{"formula": "Zn_Ga substitutional defect at the interface between Ag(110) and GaAs(110)", "case": "at a coverage of 2.2 × 10¹⁴ atoms cm⁻²", "xc": "DFT-r2SCAN", "remark": "the reference site may not be converged; an idealized interface; this method failed its lab check on Si and Ge", "E_seg (relative to bulk GaAs) [eV]": -0.66}
{"formula": "Fm-3m Ar(110) on R-3 ZnSnF6(01-12)", "xc": "r2SCAN+rVV10 with HSE06 band edges", "valence-band edge of Ar above that of ZnSnF6 [eV]": 0.93, "conduction-band edge of Ar above that of ZnSnF6 [eV]": 5.02}
{"formula": "CuZn(110) on MgO(001) (rock salt structure)", "xc": "r2SCAN+rVV10 with HSE06 band edges", "Schottky barrier height for electrons [eV]": 3.87}
{"formula": "R-3c CaCO3(0001) with a P6/mmm TiB2(0001) overlayer", "xc": "r2SCAN+rVV10 with HSE06 band edges", "remark": "this method failed a lab check: a barrier's change between two metals on one substrate", "Schottky barrier height for electrons [eV]": 1.72, "Schottky barrier height for holes [eV]": 5.41}